Calculated properties

When SrZr(BO<sub>3</sub>)<sub>2</sub> (P-31c, No. 163) is calculated with r2SCAN meta-GGA, the ε<sub>elec</sub> from r2SCAN is 3.21.
We ran PBEsol+DMFT at 600 K with a fixed double counting, paramagnetic on RbFeRh2O6 (R-3) (double counting: fixed, kelvin: 600) and found that its energy gap from paramagnetic DMFT is 0.0 eV, its maximum single-axis long-lived local moment of the paramagnetic phase from DMFT is 2.90 μB and its largest unscreened (instantaneous) local moment along one axis within DMFT is 3.20 μB.
We ran spin-polarised G0W0 from HSE06 on FeV(BO<sub>3</sub>)<sub>2</sub> (R32, No. 155) and found that its height of the lowest empty d state above the conduction band bottom from one-shot GW on top of HSE06 is 0.00 eV.
We ran r2SCAN meta-GGA on Cu2RuWO6 (P-1) and found that its largest atomic magnetic moment is 0.59 μB, its saturation magnetisation μ_0M_s is 0.00 T and its ferromagnetic stabilization energy relative to the lowest competing magnetic order is -8 meV per magnetic atom.
When SrScAlTiO6 (P21/c) is calculated with r2SCAN meta-GGA, the formation energy from the elements is -3.50 eV atom⁻¹.
When SrMg2O3 (Immm) is calculated with r²SCAN+rVV10, the density is 4.21 g cm⁻³, the energy relative to competing phases is 72 meV per atom and the atomization energy per atom is 5.31 eV atom⁻¹.
We ran r2SCAN meta-GGA on the magnesium aluminum oxide Mg<sub>2</sub>Al<sub>2</sub>O<sub>5</sub> (P2/m, No. 10) and found that its density is 3.59 g cm⁻³, its energy relative to competing phases is 31 meV per atom and its atomization energy per atom is 5.92 eV atom⁻¹.
When the silver indium germanide Ag<sub>2</sub>InGe (P2<sub>1</sub>/m, No. 11) (spin-restricted) is calculated with r2SCAN meta-GGA, the density is 8.06 g cm⁻³, the atomization energy per atom is 2.99 eV atom⁻¹ and the DOS at E<sub>F</sub> is 0.241 per eV per atom.